| Crystal | Symmetry | System | Theory | Remark | Result |
|---|---|---|---|---|---|
| amorphous InGaZnO4 (cooled at 270 K/ps) | - | O atom (bonded to 2 In and 2 Ga at 1.83 to 2.26 Å), defect-free, quenched sample 1 | LAK on r2SCAN geometries | such values missed their lab check; a learned potential made the glass; the sign means little, as η is near 1 | ¹⁷O quadrupole coupling constant (C_Q) 2.35 MHz |
| wurtzite-structure GaN with 8.33% of its cation sites occupied by Sc | - | (0001) film at +1% biaxial strain, one quasi-random Ga44Sc4N48 cell | r2SCAN meta-GGA | not checked against measurements | static dielectric constant perpendicular to c at fixed strain 10.19; static dielectric constant along c at fixed strain 11.41 |
| YPd | Cmcm | - | r2SCAN + Boltzmann transport | this method missed its lab check | a-axis phonon-limited resistivity at 373 K 19.5 μΩ cm; b-axis phonon-limited resistivity at 373 K 34.3 μΩ cm; electron-phonon resistivity at 373 K along [001] 13.8 μΩ cm; ρ_ph,avg at 373 K (average over directions) 19.6 μΩ cm |
| gas-phase reaction Ti(OiPr)4 → TiH(OiPr)3 + Me2CO | - | - | ωB97M(2)//PBE0-D3(BJ) | not checked against measurements | reaction enthalpy at 298 K 201.1 kJ/mol |
| non-crystalline In–Ga–Zn oxide with [In]:[Ga]:[Zn] = 2:1:3 | - | O atom (bonded to 2 In, 1 Ga and 1 Zn; to 1 In, 1 Ga and 2 Zn without the defect; 3.37 Å from the defect) at an O vacancy (charge +2; the missing O was bonded to 1 In, 1 Ga and 2 Zn; nearest metals Zn at 1.8 Å, In at 2.1 Å, Zn at 2.5 Å, Ga at 2.7 Å and Zn at 3.1 Å) | HSE06 on r2SCAN geometries | such values missed their lab check; a learned potential made the glass; includes a lasting rearrangement of the glass | ¹⁷O quadrupole coupling constant (C_Q) -3.72 MHz |
| diamond cubic Si | Fd-3m | Be on Si's site, net spin 0 μB at charge 0 and 1 μB at charge -1 | DD-r2SCAN | the spin is unsure; depends on the cell's size; such values missed their lab check | relaxation energy in charge state 0, from the equilibrium geometry of charge state -1 0.02 eV; Huang–Rhys factor in charge state 0, starting from the geometry of charge state -1 1.2; accepting-mode phonon energy ħΩ for charge state 0, along the 0/-1 configuration coordinate 17 meV; relaxation energy in charge state -1, from the equilibrium geometry of charge state 0 0.01 eV; Huang–Rhys factor in charge state -1, starting from the geometry of charge state 0 0.47; accepting-mode phonon energy ħΩ for charge state -1, along the 0/-1 configuration coordinate 22 meV |
| bare Mo(110) | - | reaction Ti(NMe2)4 → Ti(NMe2)3* + NMe2* (Ti(NMe2)4 = tetrakis(dimethylamido)titanium), 1.12 nm² cell | r2SCAN+rVV10 | not checked against measurements | adsorbed-product state energy with respect to the isolated reactants -3.14 eV |
| W(CH3C(CH2)(CH3)N)((CH3)3CN) adsorbed on W(110) | - | - | rev-vdW-DF2 | a ligand is bound by another atom than usual | Bader charge on the adsorbate (net) -2.06 e; Δφ on adsorption at 1.78 nm² per adsorbate -1.12 eV; maximum harmonic vibrational wavenumber of the adsorbate 3009 1/cm |
| ReO3⁻ formation through loss of neutral NH2 in DEA to gaseous ReO3(NH2) | - | - | CCSD(T)//ωB97X-D3(BJ) | not checked against measurements; some of this molecule's thresholds have a large triples correction | minimum energy thermochemically required for the reaction at 0 K 0.44 eV |
| β-Si3N4(0001) with 6.0 NH2 and 6.0 NH per nm² | - | etch step (*N)2(*NH)SiF + ClF3(g) → (*N)2SiF2 + *NH(ClF2) (ClF3 breaking the Si-N back bond (to *NH)), 1.50 nm² cell | rev-vdW-DF2//r2SCAN+rVV10 | not checked against measurements | ΔE_rxn (separated reactants → product) 1.62 eV |
| oxygen vacancy near the a-ZrO2/a-Al2O3 interface | - | 0.1 Å into the amorphous Al2O3 from interface 1, at a site bonded to 1 Al + 2 Zr, Fermi level at the VBM of amorphous ZrO2, against O2 molecules | HISS | one site in one model; not checked against measurements | ΔH_f (q = -1) 11.98 eV; ΔH_f (q = -2) 17.80 eV |
| α-cristobalite SiO2(101) with 2.4 OSiMe3 and 2.4 OH per nm² | - | recoil ejection of H from the surface, kick along the outward normal to the H atom, which has 1 H-C bond to the surface and is outermost, 1.63 nm² cell at 0 K | r2SCAN meta-GGA | - | H–C bond length to the surface before the recoil 1.10 angstrom; q_Bader of the kicked H (before the kick) 0.01 e; mean partial charge from Bader analysis on the carbon attached to it before momentum transfer -0.78 e |
| gas-phase reaction In(tBu)Cl2 → InHCl2 + Me2C=CH2 | - | - | transition-state theory on CCSD(T)//PBE0-D3(BJ) | not checked against measurements | log10 of the high-pressure-limit rate constant in s⁻¹ at 200 °C -11.3; log10 of the high-pressure-limit rate constant in s⁻¹ at 300 °C -7.1; log10 of the high-pressure-limit rate constant in s⁻¹ at 400 °C -4.1 |
| gaseous AsOBr3⁺ | - | doublet, cation of: tribromooxoarsenic | ωB97X-D3(BJ) | - | interatomic distance d(As-O) 1.737 angstrom; center–ligand internuclear distance R(As–Br) 2.214 angstrom; narrowest Br–As–Br angle 111 deg; widest Br–As–Br angle 113 deg; narrowest Br–As–O angle 99 deg; ∠(Br–As–O)_max 110 deg |
| perovskite-structured SrSnO3 | - | (111) film at -2% biaxial strain, space group P21/c, pseudocubic axes a ≤ b ≤ c, single domain at 0 K and fixed strain | DFT (PBEsol) | not checked against measurements | lowest principal static dielectric constant 14.4; intermediate principal static relative permittivity 15.4; maximum static dielectric eigenvalue ε_max 16.8 |
| amorphous Al2O3 with 7.2 OH per nm² | - | reaction O-H* + SiMe2(NMe2)2 → O-SiMe2(NMe2)* + HNMe2 (SiMe2(NMe2)2 = bis(dimethylamino)dimethylsilane), 1.11 nm² cell | rev-vdW-DF2//r2SCAN+rVV10 | r2SCAN+rVV10 missed its lab check on barriers; a higher saddle may lie on the way; one patch of a glass that a learned potential made; the slab has a lower form | E_a from the adsorbed state 0.81 eV; transition-state energy relative to the separated reactants -0.45 eV |
| wurtzite GaN with Sc on 41.7% of the cation sites | - | (0001) film at -1% biaxial strain, one quasi-random Ga28Sc20N48 cell | r2SCAN+rVV10 | not checked against measurements | unit-cell parameter a 3.300 angstrom; lattice constant c 5.246 angstrom |
| ZrO2 in the tetragonal P42/nmc structure with Sr replacing 3.12% of the cations, charge-balanced by vacancies on 1.56% of the O sites | - | clamped to the polar phase's (111) plane at +1% biaxial strain, in its own lowest orientation, one quasi-random Zr31SrO63 cell | r2SCAN+rVV10 | this method missed its lab check | energy relative to the polar o-phase (Pca2_1) film 18.3 meV per formula unit |
| amorphous InZnO_x (In/Zn = 1/1) | - | O atom (bonded to 4 In; 3.95 Å from the defect) at interstitial H (charge -1; as a hydroxyl; nearest metals In at 2.6 Å, In at 2.6 Å, Zn at 2.7 Å, In at 2.7 Å and Zn at 2.7 Å) | r2SCAN meta-GGA | such values missed their lab check; a learned potential made the glass; the structure isn't a minimum in HSE06; it may ionize in a larger cell; metals trap two of the electrons, and in HSE06 such forms are almost never as stable as charge +1; includes a lasting rearrangement of the glass | ¹⁷O quadrupole coupling constant (C_Q) 3.33 MHz; η_Q 0.51 |
| β-gallium oxide | - | S_O, charge 0, on the O site with 3 Ga at 1.84 to 1.94 Å, atom: Ga with 3 O at 1.82 to 1.85 Å and 1 S at 2.18 Å, 2.2 Å from the defect | r2SCAN ΔSCF | such values missed their lab check, which had only other elements | gallium 2p core-electron binding energy minus its value at the same site in the defect-free lattice 0.05 eV; Ga 2p core-level binding energy shift relative to the average over Ga sites in the perfect crystal 0.10 eV; initial-state Ga 2p binding-energy shift with respect to the corresponding site in the pristine crystal 0.33 eV; ΔE_B(Ga 2p) due to final-state effects (vs. the same site in the pristine host) -0.28 eV |
| gas-phase dissociative electron attachment e⁻ + Ta(OMe)5 → Ta(OMe)4⁻ + OCH3 | - | - | B2GP-PLYP-D3(BJ)//ωB97X-D3(BJ) | not checked against measurements | minimum energy thermochemically required for the reaction at 0 K 3.89 eV |
| gas-phase dissociation Zn(OH)(dmap) → Zn(OH) + dmap | - | dmap: 1-dimethylamino-2-propoxo | r2SCAN-D4//ωB97X-D3(BJ) | not checked against measurements | ΔE_diss(0 K) 3.89 eV |
| the reaction 10/3 IrAl(s) + Ir(Me-amd)(CO)2(g) → 2/3 Al2O3(s) + 2 AlN(s) + 13/3 Ir(s) + 15/4 C(s) + 9/4 CH4(g) | - | Me-amd: N,N'-dimethylacetamidinate | optB88-vdW//rev-vdW-DF2 | this method missed its lab check, putting depositions too far uphill | electronic energy change of the reaction, ΔE -10.24 eV; Gibbs free energy of reaction at 200 °C and 1 bar partial pressure of each gas -10.21 eV; Gibbs free energy of reaction at 300 °C and 1 bar partial pressure of each gas -10.17 eV; Gibbs free energy of reaction at 400 °C and 1 bar partial pressure of each gas -10.13 eV |
| freestanding (011)-oriented ZrO2 thin film 8 cation layers thick, cut from the ferroelectric orthorhombic Pca2_1 phase | - | polar axis c, with 1 H2O taken up on each face and 1 × (H⁺ taken off on the positive face and H⁺ added on the negative face) per 38 Å² cell | one-shot HSE06 on r2SCAN+rVV10 orbitals and geometries | not checked against measurements; sensitive to the arrangement of H; the k-mesh can miss a band edge | electron affinity (EA) based on the bulk conduction band edge, on the face with positive polarisation charge 2.39 eV; E_vac − E_CBM(bulk) at the negative polar face 2.27 eV |
| dissociative electron ionisation of an isolated GaI2 molecule into GaI⁺, atomic iodine and 2 outgoing electrons | - | - | PBE0-D3(BJ)//ωB97X-D3(BJ) | not checked against measurements | minimum energy thermochemically required for the reaction at 0 K 10.22 eV |
| H3PO4-assisted water attack on B(OH)F–OSi(OH)3 with B–O bond rupture in the aqueous phase (molecular model of borosilicate glass) | - | 3 further explicit waters, etchant at 1 mol/L, associative path | LC-ωPBE-D3(BJ)/SMD//B3LYP-D4 | this method missed its lab check; the change with temperature is unreliable | log10 k (Eyring, per bond, k in s⁻¹, 80 °C, 1 M etchant) 3.4; log10 k (Eyring, per bond, k in s⁻¹, 160 °C, 1 M etchant) 3.1 |
| the gas-phase dissociative ionization e⁻ + MoF2Cl3 → MoF2Cl2⁺ + Cl + 2 e⁻ | - | - | ωB97M-V//ωB97X-D3(BJ) | not checked against measurements | minimum energy thermochemically required for the reaction at 0 K 11.34 eV |
| Al3Li | Pm-3m | random distribution of lithium vacancies, 5.8 per 100 lattice sites, or 23% of the Li sites | LDA on PBEsol geometries | - | N(E_F) 0.34 states/(eV atom) |
| layer of atomic H on the Si-terminated CoSi2(111) surface | - | 10.1 H atoms/nm² | r2SCAN+rVV10 on rescaled rev-vdW-DF2 geometries | the same calculation in rev-vdW-DF2 missed its lab check on pure metals; the thin clean slab is slightly more stable with its upper planes slid | mean adsorption energy per H atom (H taken from gaseous ½ H2, negative if exothermic) -0.40 eV |
| La,Sc-codoped polar orthorhombic (Pca2_1) Hf0.5Zr0.5O2 with La on 3.12% and Sc on 3.12% of the cation sites and compensating vacancies on 1.56% of the O sites | - | stress-free, one quasi-random Hf15Zr15LaScO63 cell, single domain, axis 1 the long one and 3 along the polarization as counted from fluorite | r2SCAN+rVV10 | - | electronic (clamped-ion) part of the piezoelectric coefficient e33 0.60 C/m2; e33, ionic part -2.12 C/m2; clamped-ion elastic stiffness C33 427 GPa |
| clean (0001) surface of ruthenium | - | tricarbonyl(trimethylenemethane)ruthenium adsorbed on a full inhibitor layer of pyridine (bound by pyridine → pyridine*; 2.5 per nm²), 1.57 nm² cell | r2SCAN+rVV10 | - | d_min(H_molecule–N_inhibitor) 2.50 angstrom; vertical distance of the precursor's Ru above the undisturbed layer's highest heavy atom 3.5 angstrom; net Bader charge of the adsorbed molecule -0.01 e |
| oxygen vacancy with incorporated nitrogen near the interface between amorphous Al2O3 and the amorphous InGa3Zn2O8 beneath it | - | 0.8 Å into the amorphous InGa3Zn2O8 from interface 2 | HSE06 hybrid DFT | one site in one model; a lower structure may be missing; includes a wider rearrangement of the stack; not checked against measurements | energy gain on capture of a free N atom (positive if bound) without change of the charge state +2 1.08 eV; binding energy of N relative to a free N atom (positive if bound), Fermi level at the VBM of amorphous InGa3Zn2O8 4.07 eV |